DFT results

FeMnNa2O4 in #13 by r2SCAN => volume 10 Å³/atom
KCsSe in #216 by r2SCAN+rVV10 => density 3.19 g/cm³, energy above competing phases 88 meV/atom, cohesive energy 2.72 eV/atom
ScHfIr6B2 in P4/mmm by r2SCAN => shear modulus 108 GPa, Young's modulus 285 GPa
Au3CuS2 in #15 by r2SCAN => formation energy -0.1 eV/atom
Pd3Rb2Se4 in #69 by HSEsol => calculated band gap 1.6 eV
AlLuSrO4 in #107 by r2SCAN => formation energy -3.4 eV/atom
MoCuF6 in #2 by r2SCAN+U => volume 13 Å³/atom
magnesium chloride bromide in #10 by HSE06+D3 => formation energy -1.9 eV/atom